Computed values

We ran r2SCAN+rVV10 on OH-terminated a-Al2O3 (rearranged) after substitution of Br for 5.4 OH per nm² (A = 1.11 nm² per surface cell) (remark: a rebuilt layer, which a real surface needn't reach; from a provisional projection; one patch of a glass that a learned potential made) and found that its ⟨ICOHP⟩ of Br–Al bonds, added Br bound to 1 Al is -6.64 eV and its mean Br-Al bond order (ICOBI) for added Br bonded to 1 Al is 0.87. We ran r2SCAN+rVV10 on initially bare Al(110), after adsorbing 17.8 Br per nm² (0.90 nm² cell) (remark: a rebuilt layer, which a real surface needn't reach; from a provisional projection) and found that its average ICOHP(Br–Al) (added Br bound to 2 Al, one or more of which sit over 0.6 Å above it) is -3.88 eV and its avg. Br-Al ICOBI bond order (added Br bonded to 2 Al, ≥1 of them over 0.6 Å above it) is 0.52.